Simulation summary

crystal & system & method & remark & out-of-plane polar cation–anion displacement in cation layer 2 [Å] & out-of-plane polar cation–anion displacement in cation layer 3 [Å] & out-of-plane polar cation–anion displacement in cation layer 4 [Å] & out-of-plane polar cation–anion displacement in cation layer 5 [Å] & out-of-plane polar cation–anion displacement in cation layer 6 [Å] & out-of-plane polar cation–anion displacement in cation layer 7 [Å] \\
\hline
wurtzite AlN(0001) film sandwiched between Ti-terminated TiN(111) electrodes under short-circuit conditions & 8 cation planes thick, rock-salt TiN strained to fit the film, abrupt single-domain model, with 1/3 N removed for each outermost cation at its top interface, polarized away from the top interface, planes counted from the interface that the polarization points away from & r2SCAN+rVV10 & not checked against measurements & 0.60 & 0.60 & 0.60 & 0.60 & 0.61 & 0.61 \\
short-circuited TiN(111)/HfO2(001)/TiN(111) capacitor with a polar Pca2_1 film and Ti-terminated electrodes & 8 cation planes thick, rock-salt TiN strained to fit the film, abrupt single-domain model, polarization counted from cubic fluorite, with 1 O added for each outermost cation at its top interface, polarized toward the top interface, planes counted from the interface that the polarization points away from & r2SCAN+rVV10 & not checked against measurements & 0.26 & 0.27 & 0.28 & 0.28 & 0.28 & 0.28 \\